First-principles data

According to GGA-PBEsol, a neutral Pd vacancy in Ba2Pd6BSb (C2/m) (30-atom cell, from the pure elements) has an E_form of 1.07 eV.

At the HSE level, In_{Si} in magnesium metasilicate post-perovskite (Cmcm, #63) (1/12 substitution) shows a calculated maximum gap around the Fermi energy of 6.119 eV, a calculated gap between the highest occupied and lowest unoccupied levels of 0.000 eV, a total spin magnetic moment of the cell of 1 μB and a max. atomic spin moment ms of 0.062 μB. When undoped MgSiO3 (enstatite, Pbca) is measured, the band gap is 8.8 eV (300 K, normal-incidence specular reflectance).

According to GGA-PBEsol, As_{Sn} (site 2 of 2) in NbPd12Sn3 (P4/mmm, #123) (1/6 substitution) has an average DOS within approximately ±0.4 eV of the Fermi level of 0.418 states/eV per atom.

According to r²SCAN, As substituting for Zn (site 2 of 2) in 4H-ZnS (P63mc) (1 in 16) has a total spin magnetic moment of the cell of 1 μB and a max. atomic spin moment ms of 0.377 μB.

At the PET-OMat-S (machine-learned potential) level, Te4W3 (R-3, #148) shows a volume of 26.3 Å³ per atom.

According to HSE, Au_{Cd} (site 3 of 4) in Cd4S3Te3Zn2 (P1, #1) (1/8 substitution) has a calculated maximum gap around the Fermi energy of 0.797 eV and a calculated gap between the highest occupied and lowest unoccupied levels of 0.000 eV.

According to r²SCAN, Ag4Cu3 (I4/mmm, #139) has a unit cell dimension a of 2.858 Å, a unit-cell parameter c of 25.42 Å, a crystallographic density Dx of 9.954 g cm⁻³, a mean nearest-neighbour (NN) spacing of 2.643 Å and a minimum atomic pair distance r_min of 2.464 Å.

According to r2SCAN+SOC, a (1 1 0)-oriented surface of Mo8Ta (I4/mmm, #139) (d_slab = 13.3 Å) has an average DOS within approximately ±0.2 eV of the Fermi level of 0.708 states/eV per atom.

At the r2SCAN+SOC level, V_{Pd}× (site 2 of 3) in Ba2InPd4Sn3 (P-4m2, #115) (30-atom supercell) shows an average DOS within approximately ±0.4 eV of the Fermi level of 0.574 states/eV per atom.

According to r2SCAN+D3(BJ), a freestanding sheet of BiFSe2Sr (P4/nmm, #129) (layer count 2) has an electron effective mass of 0.10 m_e.

According to HSE06@PBE, a freestanding sheet of S4Se2Sn3 (P-1, #2) (number of layers: 1) has a valence band maximum below the vacuum level of 6.99 eV.

According to GGA-PBEsol, a (0 1 0)-oriented surface of ordered Ga0.5Al0.5P0.25Sb0.75 (Cm, #8) (d_slab = 10.5 Å) has a calculated Eg^dir of 0.864 eV.

According to rev-vdW-DF2, C2F2N2SSeSn2 (Pmn21, #31) has a volume of 20.0 Å³ per atom.

According to WC, P_{As}× (next to 1 Al and 3 Ga) in AlAsGa2P2 (P3m1, #156) (36-site supercell, all Δμ = 0 relative to the elemental phases) (remark: doubtful: it includes the strain energy of another functional's geometry) has an E_form of -0.25 eV.

According to GGA-PBEsol, a (1 1 0)-oriented surface of HfNiPd (I4mm, #107) (d_slab = 11.6 Å) has a work function Φ of 4.24 eV.

According to r2SCAN+rVV10, Fe_{Bi}× in AlBi2FeO6 (R-3, #148) (40-atom supercell) (remark: not the ground state) has a total spin magnetic moment of the cell of 25 μB and a max. atomic spin moment ms of 4.041 μB.

According to PBEsol+SOC, a (0 1 0)-oriented surface of FeGeYb (C2/m, #12) (d_slab = 4.1 Å) has a surface energy σ of 1.35 J/m^2.

According to PET-OMat-S (machine-learned potential), V_{Cs}× (10-fold site) in CdCl5Cs3 (I4/mcm, #140) (36-site supercell, all Δμ = 0 relative to the elemental phases) has an E_form of 4.01 eV.

At the HSE level, a neutral Hg-on-Te antisite (site 3 of 6) in CdHg5Te6 (P3m1) (36-atom cell) shows a calculated maximum gap around the Fermi energy of 0.334 eV and a calculated gap between the highest occupied and lowest unoccupied levels of 0.000 eV.

According to HSE06+D3, Cd4I5Br3 (Pm) has a mean Br–neighbor distance (3 nearest neighbors) of 2.838 Å and a mean I–neighbor distance (3 nearest neighbors) of 2.976 Å.

At the r²SCAN level, Fe_{Cu} in CoCuNiTi (Pmmm, #47) (1/8 substitution) shows an average DOS within approximately ±0.4 eV of the Fermi level of 0.352 states/eV per atom, a spin polarization around the Fermi energy of -48.34 %, a total spin magnetic moment of the cell of 2.197 μB and a max. atomic spin moment ms of 2.353 μB.

At the HSE level, AlNNiSc (P4/nmm, #129) (remark: doubtful: it includes the strain energy of another functional's geometry) shows a heat of formation of -1.01 eV/atom.

According to TPSS, CsRbSr2Cl6 (Cmmm) has a volume of 36.2 Å³ per atom.

At the PET-OMAD-S (machine-learned potential) level, CuLa2Si2 (C2/m, #12) shows a B0 of 74 GPa.

According to r²SCAN, a (11-20)-oriented surface of cesium nickel tribromide (P63/mmc, #194) (d_slab = 7.4 Å) has a max. atomic spin moment ms of 1.551 μB.

At the LDA level, a (10-10)-oriented surface of MnNiSn (P63/mmc, #194) (d_slab = 11.2 Å) shows an average DOS within approximately ±0.2 eV of the Fermi level of 0.751 states/eV per atom, a spin polarization around the Fermi energy of -34.18 % and a max. atomic spin moment ms of 3.962 μB.

At the GGA-PBEsol level, the (010) surface of TaWN2 (Cmc21) (8.7 Å film) shows an average DOS within approximately ±0.2 eV of the Fermi level of 0.351 states/eV per atom.

At the PET-OMat-S (machine-learned potential) level, a (1 0 0)-oriented surface of Al5Ni2Ti (I4/mmm, #139) (d_slab = 3.9 Å) shows a surface energy σ of 1.68 J/m^2.

At the LDA level, a (11-20)-oriented surface of AgC2Li (P-6m2, #187) (d_slab = 5.6 Å) shows an E_vac − E_CBM of 4.31 eV.

At the LDA level, a (11-20)-oriented surface of AsOYZn (R-3m, #166) (d_slab = 7.8 Å) (remark: doubtful: it includes the strain energy of another functional's geometry) shows a surface energy σ of 1.06 J/m^2.

According to HSE, the (11-20) surface of Ca2LaAg2Ge2 (R-3m) (4.6 Å film) has a calculated band gap of 0.00 eV.

According to r²SCAN, the (11-20) surface of Y4PtZn2Al (R-3m) (5.0 Å film) has a surface energy σ of 1.10 J/m^2.